Q: What does WC give for TlNbC2 (P63mc) (remark: doubtful: the gap is so narrow that the bands may be inverted)?
A: The CBM effective mass is 0.14 mₑ.

Q: What does PET-OMAD-S (machine-learned potential) give for In4Ga2N3As3 (Cm)?
A: The lowest q = 0 optical phonon frequency ν_opt (minus sign if imaginary) is 14.63 cm-1.

Task: estimate the EAM (force field) result for Co3Cu4Pt (P3m1, No. 156) (+2.4% biaxial strain in (0001), no Poisson relaxation).
Answer: elastic strain energy 14.15 meV/atom and average in-plane stress (tensile positive) 7.500 GPa

Task: estimate the PET-OMAD-S (machine-learned potential) result for SrGeTeS6 (P-31c, No. 163).
Answer: E_f -0.40 eV/atom